DFT results

the gas-phase reaction Co(iPr-fmd)3 → Co(iPr-fmd)2 + iPr-fmd, iPr-fmd: N,N'-diisopropylformamidinato | a collision-limit estimate on ωB97M-V//PBE0-D3(BJ) (remark: not checked against measurements; the functionals disagree widely) | log10 of an upper bound on the high-pressure rate constant in s⁻¹ at 200 °C 6.5 | log10 of an upper bound on the high-pressure rate constant in s⁻¹ at 300 °C 9.5 | log10 of an upper bound on the high-pressure rate constant in s⁻¹ at 400 °C 11.6
gas-phase reaction [V(OEt)4]2 → 2 V(OEt)4 | a collision-limit estimate on r2SCAN-D4//PBE0-D3(BJ) (remark: not checked against measurements; a ground state's spin is unsure; at the collision or kT/h limit) | log10 of an upper bound on the high-pressure rate constant in s⁻¹ at 400 °C 13.1
the gas-phase reaction SbH2(OSiMe3) → SbH2 + OSiMe3 | a collision-limit estimate on CCSD(T)//PBE0-D3(BJ) (remark: not checked against measurements) | log10 of an upper bound on the high-pressure rate constant in s⁻¹ at 200 °C -19.1 | log10 of an upper bound on the high-pressure rate constant in s⁻¹ at 300 °C -12.5 | log10 of an upper bound on the high-pressure rate constant in s⁻¹ at 400 °C -7.9
the gas-phase reaction WF2 → WF + F | a collision-limit estimate on r2SCAN-D4//PBE0-D3(BJ) (remark: not checked against measurements; spin-orbit coupling is treated only roughly; a ground state's spin is unsure) | log10 of an upper bound on the high-pressure rate constant in s⁻¹ at 200 °C -43.8 | log10 of an upper bound on the high-pressure rate constant in s⁻¹ at 300 °C -33.1 | log10 of an upper bound on the high-pressure rate constant in s⁻¹ at 400 °C -25.5